DFT results

At the MACE-MPA-0 (machine-learned potential) level, the (010) Pt<sub>5</sub>NiGe<sub>3</sub>Si surface [Amm2, No. 38] (6.9 Å thick film) shows a γ<sub>surf</sub> of 1.07 J/m2.
At the r2SCAN meta-GGA level, the (100) surface of tetragonal WO3 [P4/ncc] (5.3 Å film) (remark: doubtful: it includes the strain energy of another functional's geometry) shows a γ<sub>surf</sub> of 0.95 J/m2.
According to HSE06 hybrid DFT, a sheet of In8Se4TeS3 (remark: doubtful: it includes the strain energy of another functional's geometry) has an alloy formation energy referenced to the corresponding In<sub>2</sub>SeS and In<sub>2</sub>SeTe sheets of -3.362 meV/atom.
As measured, SiO2 (amorphous) has an ionisation energy of 9.4 eV. According to DFT (PBEsol), the (100) α-cristobalite SiO<sub>2</sub> surface (10.1 Å thick film) has a VBM depth below vacuum of 6.90 eV.
In the lab, AlP (F-43m) shows a band gap of 2.45 eV (300 K). According to WC, zinc-blende AlP has a calculated E<sub>gap</sub> of 1.46 eV.
According to MACE-MPA-0 (machine-learned potential), the (110) CrCo surface [P4/mmm, No. 123] (3.5 Å thick film) has a γ<sub>surf</sub> of 2.60 J/m2.
At the r2SCAN meta-GGA level, the (0001) AuInSn surface [R-3m, No. 166] (7.6 Å thick film) shows a workfunction of 4.42 eV.
At the SevenNet-l3i5 (machine-learned potential) level, the neutral O vacancy (V<sub>O</sub>) (site 1 of 4) in Sn<sub>2</sub>GeSiO<sub>8</sub> [C2, No. 5] (24-atom supercell, elemental reference states) shows an energy of formation of 3.55 eV.
At the DFT (PBE) level, a Zn-on-Bi substitution (Zn<sub>Bi</sub>) in LiBiSn<sub>2</sub>O<sub>6</sub> [R3, No. 146] (1-in-4 replacement) shows a total magnetic moment per cell of 0.965 μ_B and a largest atomic spin magnetic moment of 0.050 μ_B.
According to DFT (PBEsol), a 2D sheet of WMoTe<sub>4</sub> [Pmma, No. 51] (1L) has an electron affinity (EA) of 3.72 eV.
According to DFT (PBEsol), the (100) surface of In2BSb3 [Imm2] (8.4 Å film) has an electron affinity (EA) of 4.33 eV.
According to HSE06@PBE, NaNCO [R3m, No. 160] has a calculated smallest valence-to-conduction band gap at the same k-point of 6.133 eV.
According to DFT-LDA, a 2D sheet of GeSb<sub>2</sub>Se<sub>2</sub>Te<sub>2</sub> [R3m, No. 160] (1L) (remark: doubtful) has a VBM depth below vacuum of 5.34 eV.
At the DFT (PBE) level, HfSnS<sub>2</sub>Se<sub>2</sub> [C2, No. 5] shows a V/N of 33.1 A^3/atom.
At the r2SCAN meta-GGA level, the (11-20) SrAgAs surface [P6<sub>3</sub>/mmc, No. 194] (6.7 Å thick film) (remark: doubtful: it includes the strain energy of another functional's geometry) shows a γ<sub>surf</sub> of 0.96 J/m2.
At the DFT-LDA level, a sheet of WMoS2Se2 [Cm] (2 layers) (remark: doubtful) shows an electron affinity (EA) of 4.32 eV.
According to DFT-LDA, a 2D sheet of FeI<sub>2</sub> [P-3m1, No. 164] (1L) has an energy of cleavage of 0.22 J/m2.
At the r2SCAN meta-GGA level, Al2In2PAs3 [Pm] shows a maximum phonon frequency at Γ (simulation cell) of 386.5 cm^-1 and a formation energy referenced to the Pm phases of In<sub>4</sub>PAs<sub>3</sub> and Al<sub>4</sub>PAs<sub>3</sub> of 10.28 meV/atom.
At the DFT-LDA level, a Se-on-O substitution (Se<sub>O</sub>) in Hf<sub>3</sub>O [R-3c, No. 167] (1-in-8 replacement) (remark: doubtful: it includes the strain energy of another functional's geometry) shows a substitutional energy of 6.10 eV.
According to revPBE, a sheet of Mo3SSe3Te2 (remark: doubtful) has a VBM depth below vacuum of 5.08 eV.
At the SCAN level, the neutral Ti self-interstitial (Ti<sub>i</sub>) in TiSnTaS<sub>6</sub> [P3m1, No. 156] (36-atom supercell, elemental reference states) (remark: doubtful: it includes the strain energy of another functional's geometry) shows an energy of formation of -1.58 eV.
At the DFT (PBEsol) level, BaSrScTaO<sub>6</sub> [F-43m, No. 216] shows an effective mass of electrons of 0.54 mₑ.
According to DFT (PBE), the (001) Mn<sub>2</sub>Fe<sub>3</sub> surface [Immm, No. 71] (18.8 Å thick film) (remark: doubtful) has a N(E) within ~0.2 eV of E<sub>F</sub> of 1.320 states/eV per atom, a degree of spin polarisation around E<sub>F</sub> of -17.16 % and a largest atomic spin magnetic moment of 2.312 μ_B.
At the DFT (PBE) level, Cd substituting for Ga in GaAl [Aem2] (1 in 16) shows a N(E) within ~0.4 eV of E<sub>F</sub> of 0.240 states/eV per atom.